Formula, System, Functional, Remark, Magnitude of the in-plane cation–anion polar displacement at the film center [Å], Magnitude of the out-of-plane cation–anion polar displacement at the film center [Å]
"free-standing ZrO2 slab (parent phase: monoclinic P21/c, orientation: (011), cation layers: 5)", clean slab, r2SCAN+rVV10, not checked against measurements, 0.023, 0.011
"free-standing HfO2 slab (parent phase: monoclinic P21/c, orientation: (010), cation layers: 5)", clean slab, r2SCAN+rVV10, not checked against measurements; it may have no barrier to the lower form; only metastable, 0.057, 0.022
a free-standing (010) film of 6 cation layers cut from monoclinic (P21/c) Hf0.5Zr0.5O2, "Hf and Zr in alternate planes, with 2 × (O added as a peroxide) on each face per 27 Å² cell", r2SCAN+rVV10, not checked against measurements, 0.052, 0.006